{"formula": "NbWIrCu", "sg": "Pmm2", "xc": "HSE06", "remark": "doubtful: it includes the strain energy of another functional's geometry", "E_form [eV per atom]": -0.10}